1. an isolated pair of neutral Y and Pb atoms, lowest electronic state found, relative to the separate atoms: scalar-relativistic ωB97M-V (remark: not checked against measurements; lacks spin-orbit coupling, which matters here) interatomic potential energy U(r) at r = 1.8 Å 12.51 eV, interatomic potential energy U(r) at r = 2 Å 5.047 eV, interatomic potential energy U(r) at r = 2.2 Å 1.515 eV, interatomic potential energy U(r) at r = 2.4 Å -0.193 eV, interatomic potential energy U(r) at r = 2.6 Å -1.173 eV
2. hexagonal La$_3$TiSb$_5$ (P6$_3$/mcm, No. 193), r2SCAN-relaxed structure: r²SCAN + SOC + Boltzmann transport with a constant mean free path (remark: not checked against measurements; without dispersion, so weakly bound layers or chains may lie too far apart) transverse ordinary magnetoresistance Δρ/ρ$_0$ (three-axis mean, B × mean free path = 100 T·nm) 2.3 %, transverse ordinary magnetoresistance Δρ/ρ$_0$ (three-axis mean, B × mean free path = 1000 T·nm) 45 %, longitudinal orbital MR ratio [ρ(B) − ρ(0)]/ρ(0) at Bℓ = 100 T nm, three-axis mean 1.4 %, longitudinal orbital MR ratio [ρ(B) − ρ(0)]/ρ(0) at Bℓ = 1000 T nm, three-axis mean 23 %
3. α-cristobalite SiO2(101) with 4.9 single silanols per nm², reaction O-H* + SiMe3(NC4H8) → O-SiMe3* + pyrrolidine (first ligand exchange), 1.63 nm² cell: rev-vdW-DF2//r²SCAN+rVV10 (remark: r2SCAN+rVV10 missed its lab check on barriers; a higher saddle may lie on the way; a lower path may exist; the by-product is still bonded) E$_a$,rev (from adsorbed products) -0.02 eV
4. SiCl(CH$_3$)$_2$(a) → Si(CH$_3$)$_2$(a) + Cl(a) on the Cu(111) facet: harmonic transition-state theory on r²SCAN+rVV10//rev-vdW-DF2 (remark: the same calculation in rev-vdW-DF2 missed its lab check on barriers) log10 k$_f$(200 °C) in s⁻¹ 11.4, log10 k$_f$(300 °C) in s⁻¹ 11.7, log10 k$_f$(400 °C) in s⁻¹ 12.0, log10 of the reverse reaction rate per site in s⁻¹ at unit coverages and 300 °C 11.1
5. Mo(110) with adsorbed PF$_3$: rev-vdW-DF2 change in zero-point energy upon adsorption 0.03 eV, net Bader charge of the adsorbate -0.52 e, ΔΦ$_{ads}$ at an area of 1.12 nm² per adsorbate 0.30 eV, highest-frequency harmonic mode of the adsorbate 772 cm⁻¹
6. hexagonal silicon carbide (SiC) (P6$_3$mc, No. 186), interstitial nickel at the basal 30° Shockley partial with an silicon core, 4H polytype, Burgers vector 1/3⟨1-100⟩, line along ⟨11-20⟩, glide plane (0001), core structure: glide set, with its core atoms paired along the line, one defect per 12.3 Å of line: DFT (r2SCAN) (remark: not checked against measurements) core-site defect level (+1/0) above bulk E$_v$ 1.01 eV, (+1/0) transition level above the bulk valence band maximum for the defect in bulk material 0.23 eV
7. the reaction HCHO* → CH2* + O* on Co(0001): harmonic transition-state theory on optB88-vdW//rev-vdW-DF2 (remark: the same calculation in rev-vdW-DF2 missed its lab check on barriers) log10 k$_f$(200 °C) in s⁻¹ 6.4, log10 k$_f$(300 °C) in s⁻¹ 7.6, log10 k$_f$(400 °C) in s⁻¹ 8.4, log10 of the reverse reaction rate per site in s⁻¹ at unit coverages and 300 °C 0.6, base-10 logarithm of the reactive sticking coefficient at 300 °C -0.9
8. bare (0001) face of ruthenium, reaction AlMe3 → AlMe2* + Me* (AlMe3 = trimethylaluminium) at a full inhibitor layer of butanethiol (bound by BuSH → C4H9S* + ½ H2; 5.7 per nm²), surface cell area 1.57 nm², p = 10 Pa: transition-state theory on rev-vdW-DF2//r²SCAN+rVV10 (remark: not checked against measurements; from a constrained structure, not a true saddle; the inhibitors move aside, over an unknown barrier; the top may be a constrained point on the way into the layer; with estimated vibrations) Arrhenius E$_a$ of the reaction from the adsorbed state at 250 °C 1.98 eV, lg(k/s⁻¹) for the reaction starting from the adsorbed state, 250 °C -8.2, decadic logarithm of the reverse reaction rate constant, k in s⁻¹, at 250 °C 0.8, log10 of the forward rate per site in s⁻¹ at 250 °C, ignoring the reverse reaction -17.3
9. TaCl$_2$_ad on N-term. ε-TaN(10$\bar{1}$1): r²SCAN+rVV10//rev-vdW-DF2 (remark: the same calculation in rev-vdW-DF2 missed its lab check) ΔE$_f$ (vs. Ta(s), HCl(g), H$_2$(g)) -3.86 eV
10. aqueous reaction in which water, with help from H$_3$PO$_4$, splits the Si-N bond of SiH$_2$(NH$_2$)-NHSiH$_3$ (a molecular model of polysilazane or H-rich nitride), 1 M etchant, 3 more waters treated explicitly, associative channel: r²SCAN-D4/SMD//B3LYP-D4 (remark: this method missed its lab check) Gibbs free energy of the third intermediate (adduct) relative to the separated reactants at 25 °C -26.5 kJ/mol, G$_{rel}$ of the 4th intermediate (adduct, 25 °C, separated reactants as reference) -30.7 kJ/mol, G(TS5, Si–O cleavage) − G(separated reactants) at 25 °C -12.5 kJ/mol, ΔG for forming the fifth intermediate, an adduct, from the separate reactants at 25 °C -40.8 kJ/mol, free energy of the product complex with respect to the isolated reactants at 25 °C -52.1 kJ/mol
11. Σ = 5 (210) symmetric tilt boundary about [001] in fcc aluminum decorated with substitutional mercury, one Hg atom per 0.18 nm² of GB area, tension normal to the GB at 0 K, lateral lattice parameters fixed, 32-site bicrystal, minimum width 4.0 Å, GB spacing 15 Å, strain relative to the length of the clean bicrystal: DFT (r2SCAN) (remark: not fully relaxed) r$_{void}$ (largest void, to the closest nucleus) at 12% applied strain 2.5 Å, largest lateral slip between neighbouring atoms (at 12% strain) 3.5 Å
12. gas-phase dissociation HfCp2(OH)2 → HfCp(OH)2 + Cp: ωB97M-V//ωB97X-D3(BJ) (remark: not checked against measurements) dissociation energy at 0 K 3.74 eV
13. Mn on W's site in free-standing monolayer 2H-WS2: r²SCAN+rVV10 + SOC (remark: such values missed their lab check) trap level E$_t$ − E$_v$ (−1/−2) 2.33 eV, trap depth E$_c$ − E$_t$ (−1/−2) -0.62 eV, Fermi-level position of the -1/-2 charge-state transition, with the vacuum level as zero -3.40 eV
14. beta-silicon nitride (P6$_3$/m, No. 176), nitrogen vacancy (VN), charge +1, on the N site with 3 Si at 1.73 Å, atom: Si with 3 N at 1.72 Å, 1.7 Å from the defect: DFT (r2SCAN) (remark: the vacancy's electrons may be shared out unevenly) net Bader charge on Si in the ground state 2.48 e, Δq$_{Bader}$(Si) relative to the pristine bulk -0.60 e
15. cubic Ca$_4$Rh$_3$H$_{12}$ (Im$\bar{3}$m, No. 229), r2SCAN-relaxed structure: r²SCAN + Boltzmann transport with a constant mean free path (remark: not checked against measurements) transverse ordinary magnetoresistance Δρ/ρ$_0$ (three-axis mean, B × mean free path = 100 T·nm) 1.4 %, transverse ordinary magnetoresistance Δρ/ρ$_0$ (three-axis mean, B × mean free path = 1000 T·nm) 30 %, longitudinal orbital MR ratio [ρ(B) − ρ(0)]/ρ(0) at Bℓ = 100 T nm, three-axis mean 0.14 %, longitudinal orbital MR ratio [ρ(B) − ρ(0)]/ρ(0) at Bℓ = 1000 T nm, three-axis mean 1.0 %
16. amorphous-phase Si$_2$N$_2$O, reaction Si-O + H2O → Si-OH + H-O of one molecule with one Si-O bond, cleavage of one 1.67 Å bond chosen for a low-lying product, between an attacked Si bonded to 2 O and 2 N and a leaving O bridging 2 Si at an angle of 89°: rev-vdW-DF2 on r²SCAN+rVV10 geometries (remark: the same calculation in r2SCAN+rVV10 missed its lab check on reaction energies; a learned potential made the glass; other bonds change too) ΔE$_r$ with respect to the isolated gas molecule and the empty glass host (exothermic if < 0) -0.70 eV
17. Zr(NMe2)4 adsorbed on amorphous Al2O3 with 7.2 OH per nm², molecular adsorbate, areal density 0.45 nm⁻²: HSE06-D3//r²SCAN+rVV10 (remark: not checked against measurements; one small patch, and a learned potential made the glass; the surface is metastable, as it has a lower form; at best metastable, as a reacted form is lower in r2SCAN+rVV10) adsorption energy E$_{ads}$ (negative = exothermic) -2.09 eV
18. cubic tantalum (Ta) (Im$\bar{3}$m, No. 229), under (001)[100] shear, all other stress components relaxed: DFT (r2SCAN) relative change in shear-plane spacing at 1.4% shear strain 0.0 %, relative change in shear-plane spacing at 3.5% shear strain 0.0 %, relative change in shear-plane spacing at 7% shear strain 0.1 %, relative change in shear-plane spacing at 10.5% shear strain 0.0 %, relative change in shear-plane spacing at 14% shear strain 0.2 %, relative change in shear-plane spacing at 17.5% shear strain 0.6 %
19. orthorhombic titanium disilicide (TiSi$_2$) (Fddd, No. 70), freestanding 1.24-nm-thick (111)-oriented thin film, slab of 20 atomic planes at 300 K, two silicon-terminated surfaces, each cut 0.28 Å above the next silicon plane, current flow parallel to [1$\bar{1}$0], indexed with a shortest and c longest: DFT (r2SCAN) (remark: not checked against measurements; partly reconstructed from the ideal cut) ballistic conductance per width G/W at -0.2 eV relative to the Fermi level 7.59 G₀/nm, ballistic conductance per width G/W at -0.1 eV relative to the Fermi level 7.67 G₀/nm, ballistic conductance per width G/W at +0.1 eV relative to the Fermi level 6.28 G₀/nm, ballistic conductance per width G/W at +0.2 eV relative to the Fermi level 5.52 G₀/nm
20. dissociative electron attachment to gas-phase PtBr$_2$(CO)$_2$ yielding Br⁻ and PtBr(CO)$_2$: r²SCAN-D4//ωB97X-D3(BJ) (remark: not checked against measurements) thermodynamic energy threshold E$_{thr}$ at 0 K -0.44 eV
21. amorphous InGaZnO4, O atom (bonded to 2 Ga and 2 Zn; 4.00 Å from the defect) at interstitial H (charge -1; as H on metal; nearest metals In at 1.8 Å, In at 1.8 Å, Ga at 2.7 Å, Ga at 3.1 Å and In at 3.2 Å): HSE06 on r²SCAN geometries (remark: such values missed their lab check; a learned potential made the glass; usually not the lowest form at this charge) C_Q(¹⁷O) 3.01 MHz
22. Si(OH)$_2$(CH$_3$)(OSiH$_3$)(aq) + H$_3$PO$_4$(aq) → Si(OH)$_2$(CH$_3$)(OP(O)(OH)$_2$)(aq) + SiH$_3$(OH)(aq), pure water as a continuum only, non-dissociated solutes at 1 mol/L: LC-ωPBE-D3(BJ)/SMD//B3LYP-D4 (remark: checked against only a few measurements) ΔG of reaction (25 °C) 4.6 kJ/mol
23. reaction 5/2 [AlCl3]2(g) + TiF4(g) + 13/2 H2(g) → Al3Ti(s) + 2 AlClF2(g) + 13 HCl(g): r²SCAN+rVV10//rev-vdW-DF2 (remark: this method missed its lab check, putting depositions too far uphill) reaction energy from total electronic energies 16.23 eV, ΔG$_{rxn}$ (200 °C, each gas at 1 bar) 12.50 eV, ΔG$_{rxn}$ (300 °C, each gas at 1 bar) 11.74 eV, ΔG$_{rxn}$ (400 °C, each gas at 1 bar) 10.99 eV
24. cluster of 3 In atoms on the bare AlN(10$\bar{1}$0) surface, no reaction with the surface: DFT (PBEsol) (remark: the same calculation in r2SCAN+rVV10 missed its lab check) energy of the heaped or upright form less the flat-lying form 0.96 eV